Simulation summary

- amorphous InGaZnO4 of low density (5.24 g/cm³), O atom (bonded to 2 Ga and 1 Zn; 2.58 Å from the defect) at an O vacancy (charge +2; the missing O was bonded to 1 Ga and 2 Zn; nearest metals Zn at 1.9 Å, Zn at 2.0 Å, Ga at 2.2 Å, Zn at 3.3 Å and Ga at 3.5 Å): DFT (r2SCAN) (remark: not checked against measurements; a learned potential made the glass; without the cell's charged background, about 0.2 eV higher per unit of positive charge; with the core hole its sign may differ) initial-state O 1s core-level shift (CLS) from the mean O binding energy in the defect-free film -0.36 eV, O 1s binding energy shift in the initial-state approximation, relative to the same atom without the defect 0.18 eV
- amorphous SiO$_2$ with 4.1 OH per 100 Å² of surface, reaction O-[C6H15Si]* + MoO2Cl2 → O-MoOCl2(O[C6H15Si])* at a full inhibitor layer of butyl(dimethylamino)dimethylsilane (bound by SiMe2(nBu)(NMe2) + H* → SiC6H15* + C2H7N; 2.1 per nm²), less one molecule per cell,, surface cell area 1.45 nm²: r2SCAN+rVV10 (remark: not checked against measurements; one patch of a glass that a learned potential made; the slab has a lower form) ΔE$_{rxn}$ (separated reactants → adsorbed products) -0.54 eV